Calculated properties

| crystal | space group | system | functional | remark | defect formation energy [eV] |
|---|---|---|---|---|---|
| Ru3CuAl6 | Amm2 | neutral Al vacancy (site 2 of 6), 30-atom cell, from the pure elements | AM05 | doubtful: it includes the strain energy of another functional's geometry | 1.79 |